First-principles data

crystal  space group  system  theory  remark  result
interstitial H in amorphous Ga-Zn oxide (Ga:Zn = 2:1)  -  mean over samples  HSE06 + transition-state theory with r2SCAN prefactors  a learned potential made the glass; the activation energy is too high, to judge by measurements  log10(D [cm²/s]) (q = +1, T = 100 °C) -17.9; log10(D [cm²/s]) (q = +1, T = 200 °C) -14.4; log10(D [cm²/s]) (q = +1, T = 300 °C) -12.2; log10(D [cm²/s]) (q = +1, T = 400 °C) -10.6
cubic NiAl  Pm3̄m, No. 221  Ta substituting for Al at the (110) antiphase boundary, 1/2[11̄1] translation, with the structure then moved off ideal parallel to the fault plane  RPBE on r2SCAN geometries  not checked against measurements  ΔE_seg (site adjacent to the fault plane, nearest position, negative = segregation favored) -0.163 eV
InGaZnO4  P2/m  W on In's site next to Zn on Ga's site, Ga and Zn ordered in rows, charge +2, on the In site with 6 O at 2.15 to 2.21 Å  r2SCAN meta-GGA  such values missed their lab check  O 1s BE shift vs. defect-free bulk in the initial-state approximation (single atom 3.1 Å from the defect centre, 2nd highest in value of 3 environments at this distance) 0.10 eV; initial-state O 1s ΔBE referenced to the defect-free host (1 atom, distance to defect center 3.1 Å, algebraic maximum over 3 nonequivalent sites at that distance) 1.08 eV; initial-state O 1s core-level shift ΔEB with respect to the perfect crystal for the atom at 3.8 Å from the defect centre 0.87 eV; initial-state O 1s core-level shift ΔEB with respect to the perfect crystal for the atom at 3.9 Å from the defect centre -0.04 eV
gas-phase reaction Ag(OMe) → Ag + OMe  -  -  PBE0-D3(BJ)  not checked against measurements  DH_298 (bond dissociation enthalpy) 150.8 kJ/mol; reaction entropy at 298 K and 1 bar 112 J/(mol K)
CH₂CNHCH_ads on ruthenium (0001)  -  -  r2SCAN+rVV10//rev-vdW-DF2  the same calculation in rev-vdW-DF2 missed its lab check  formation energy w.r.t. CH₄(g) + NH₃(g) + H₂(g) 3.00 eV
the reaction SiH2F* → SiHF* + H* on Si-terminated C49-TiSi2(021) (axes a < c < b)  -  -  RPBE//rev-vdW-DF2  the surface itself rearranges  barrier height from the adsorbed reactant to the transition state 0.53 eV
the reaction cyclo[CH(SiCl)CHCHCHCH]* → cyclo[CH(Si)CHCHCHCH]* + Cl* on Si-terminated TiSi(210) (axes b < c < a)  -  -  optB88-vdW//rev-vdW-DF2  the same calculation in rev-vdW-DF2 missed its lab check  barrier height from the adsorbed reactant to the transition state 0.27 eV
clean Cu(111)  -  ordered monolayer of the alkyne C10H18 (R-C≡CH → RCC* + ½ H2, R = octyl), coverage 5.21 molecules nm⁻², 2 per surface cell  BEEF-vdW on rev-vdW-DF2 geometries  not checked against measurements  reaction energy per molecule relative to the uncoated surface and gas-phase molecules (negative = favorable) -0.64 eV; surface work function prior to functionalisation 4.99 eV
wurtzite GaN with Sr on 25% of the cation sites and Hf on 25% of the cation sites  -  stress-free, one quasi-random Ga24Sr12Hf12N48 cell  DFT (PBEsol)  the same calculation in r2SCAN+rVV10 missed its lab check  ordinary component of the high-frequency dielectric tensor, E ⊥ c 6.60; ε∞ parallel to c 6.70
ion-pair dissociation of gaseous OsO into Os⁺ and O⁻ by electron impact  -  -  PBE0-D3(BJ)//ωB97X-D3(BJ)  not checked against measurements; a ground state's spin is unsure; lacks the spin-orbit correction  thermochemical threshold at 0 K 11.80 eV
the gas-phase dissociative electron attachment e⁻ + TiCpH → TiCp + H⁻  -  -  r2SCAN-D4//ωB97X-D3(BJ)  not checked against measurements; a ground state's spin is unsure  thermochemical threshold at 0 K 2.40 eV
Cu2O(100) with 5.6 bridging OH per nm² (a model of copper's native oxide)  -  reaction [C6H6N]* + Hf(NMe2)4 → NMe2* + [C6H6N]Hf(NMe2)3 (Hf(NMe2)4 = tetrakis(dimethylamido)hafnium) at a full inhibitor layer of aniline (bound by aniline + OH* → C6H6N* + H2O; 4.2 per nm²), 1.43 nm² cell, gas at 10 Pa  transition-state theory on r2SCAN+rVV10  not checked against measurements; a surface atom is drawn up, over an unknown barrier; an inhibitor lifts off the surface, over an unknown barrier; from a constrained structure, not a true saddle; the final products' energy is unknown; with estimated vibrations  log10 of the net rate per site in s⁻¹ at 150 °C, for this reaction in the absence of competing ones -43.2; log10 of the net rate per site in s⁻¹ at 250 °C, for this reaction in the absence of competing ones -36.0; log10 of the net rate per site in s⁻¹ at 350 °C, for this reaction in the absence of competing ones -31.0